DFT results

bare wurtzite ZnO(10-10), C atom (in C2H6N; bonded to 3 H and N; one of 4 alike) of the adsorbed product of the step Hf(NMe2)3* → Hf(NMe2)2* + NMe2* (earlier: Hf(NMe2)4 dissociates at its bond to NMe2), coverage 0.75 per nm² by HSE06 ΔSCF on r2SCAN+rVV10 geometries (remark: not checked against measurements; bonds had lengthened beforehand, which the equation doesn't show; the product may have lower forms) → core-level C 1s binding-energy shift (relative to C bonded to 3 H and N in gaseous Hf(NMe2)4, a mean over 8 such atoms) -0.24 eV
clean (0001) surface of ruthenium, O atom (bonded to C, and to Ru of the surface; one of 3 alike) of intact adsorbed Cr(CO)6, coverage 0.99 per nm² by r2SCAN+rVV10 (remark: at best metastable, as a reacted form is lower) → bond length O-C 1.25 Å, bond length O-Ru (to the surface) 2.10 Å, height above the adsorbate-free surface's top heavy atom 2.1 Å
amorphous InZnO_x (In/Zn = 2/1), Zn atom (bonded to 4 O; 2.42 Å from the defect) at two interstitial H from a split H2 (charge 0; as one H on metal and a hydroxyl; the metals nearest to either H are Zn at 1.6 Å, Zn at 2.4 Å, In at 2.5 Å, Zn at 2.6 Å and In at 2.7 Å) by r2SCAN (remark: such values missed their lab check; a learned potential made the glass) → quadrupole coupling C_Q of ⁶⁷Zn -13.4 MHz, field-gradient asymmetry η 0.35
gas-phase protolysis InCp + PH3 → In(PH2) + CpH by ωB97X-D3(BJ) → activation entropy at 298 K and 1 bar (from separated reactants, singlet path) -133.9 J/(mol K), zero-point contribution to the activation enthalpy (from separated reactants, singlet path) -5.2 kJ/mol
4H-SiC(0001) terminated by OH at full coverage, one per top Si atom, reaction O-H* + SiH3(NiPr2) → O-SiH3* + HNiPr2 (first ligand exchange), 0.98 nm² cell by r2SCAN+rVV10 (remark: on the hexagonally stacked one of this polytype's two terraces) → zero-point correction to the activation barrier (from the adsorbed state) -0.08 eV, zero-point correction to the transition-state energy (relative to the separated reactants) -0.08 eV, zero-point correction to the adsorption energy before reaction 0.00 eV, zero-point correction to the reaction energy (from the separated reactants to the separated products) 0.03 eV
gallium monophosphide, O–H defect pair (O_P–H_i), charge +2, atom: P with 4 Ga at 2.31 to 2.42 Å, 2.8 Å from the defect by r2SCAN → Bader charge of P (ground state) -0.81 e, change in the Bader charge of P (from the perfect crystal) -0.01 e
aqueous cleavage of the Hf-O bond of Hf(OH)3-OY(OH)2(H2O) (a cluster model of doped or mixed HfO2) by F⁻, 3 further explicit waters, etchant at 1 mol/L, a path on which the metal first binds the new group by r2SCAN-D4/SMD//B3LYP-D4 (remark: this method missed its lab check; the change with temperature is unreliable; the metal has fewer neighbors than in many solids, so may react far more easily than its film; the metal may hold too few waters; ωB97M-V's barriers on metals are below measured ones; forms with a further bridge, which can be much lower, were left out) → log10 of the Eyring rate per bond in s⁻¹ (80 °C, 1 mol/L of etchant) 6.2
bare rutile GeO2(110), ordered monolayer of the phosphonic acid C8H19O3P (R-PO(OH)2 → RPO3H* + H*, R = octyl, H* on a surface anion) by r2SCAN+rVV10 on rev-vdW-DF2 geometries (remark: not checked against measurements; sensitive to the slab's thickness; a small difference, which magnifies errors; at one density or more, a proton has passed between the heads, so the equation gives their average form) → reaction energy per added molecule (on going from 2.80 to 3.74 per nm², negative if favourable) -2.0 eV